First-principles data

| Formula | Case | Method | ΔE vs. the undeformed cell [meV/atom] | Average in-plane stress (σxx + σyy)/2 (tensile > 0) [GPa] |
|---|---|---|---|---|
| kesterite Ag2ZnSnTe4 | biaxial ε∥ = +2.25%, (001) plane | DFT (LDA) | 4.689 | 1.069 |